Computed values

At the HSE06 level, Cs2PbTe2 (space group Ibam) (remark: doubtful) shows a hole mass (harmonic mean over directions) of 5.149 m_e.
According to optB88-vdW, α-AgGaO2 (space group R-3m) has a hole mass (harmonic mean over directions) of 0.807 m_e.
At the mBJ level, Sn3GeO8 (space group Pmmm) (+1% biaxial strain in the (010) plane, other dimensions held) shows a hole mass (harmonic mean over directions) of 2.140 m_e.
According to r2SCAN+D3(BJ)-ATM, C6H6In2F2O4 (space group P-1) (at 0.5 GPa) (remark: doubtful) has a hole mass (harmonic mean over directions) of 3.292 m_e.
At the PBEsol level, SrZrF6 (space group R-3) (remark: doubtful) shows a hole mass (harmonic mean over directions) of 6.077 m_e.
At the r2SCAN level, CaAsO3 (space group R-3) (remark: doubtful) shows a hole mass (harmonic mean over directions) of 0.990 m_e.
According to r2SCAN, Tl2SnBr6 (space group Fm-3m) (lattice fixed to that of Tl2SnCl6) (remark: doubtful) has a hole mass (harmonic mean over directions) of 0.936 m_e.
At the r2SCAN+rVV10 level, ZrSSe (space group Pmn21) shows a hole mass (harmonic mean over directions) of 0.338 m_e.
According to r2SCAN, Ca3Sc2O6 (space group I4/mmm) (on the lattice of Ca3Al2O6) has a hole mass (harmonic mean over directions) of 1.093 m_e.
According to r2SCAN, In6AlGaP8 (space group Amm2) has a hole mass (harmonic mean over directions) of 0.212 m_e.
According to PBEsol, SrB2S4 (space group R-3) (+2% biaxial strain in the (0001) plane) has a hole mass (harmonic mean over directions) of 1.545 m_e, an energy relative to the unstrained cell of 4.662 meV/atom and a mean in-plane stress, positive in tension of 1.885 GPa.
According to r2SCAN, AlGaO3 (space group C2/c) (ε_biax = +1.6% in the (001) plane) has a hole mass (harmonic mean over directions) of 2.082 m_e, an energy relative to the unstrained cell of 4.941 meV/atom and a mean in-plane stress, positive in tension of 5.239 GPa.
According to TASK, In2B3N5 (space group I-4m2) (pressure: 4 GPa) (remark: doubtful) has a hole mass (harmonic mean over directions) of 0.525 m_e.
According to r2SCAN+D3(BJ), C9H6AuClN3PS3 (space group P-1) has a hole mass (harmonic mean over directions) of 1.992 m_e.
At the r2SCAN+D4 level, CH3F2NOS (space group P-1) (pressure: 2 GPa) (remark: doubtful) shows a hole mass (harmonic mean over directions) of 5.344 m_e.
According to r2SCAN, a sheet of InGaSSe has a hole mass (harmonic mean over directions) of 0.641 m_e.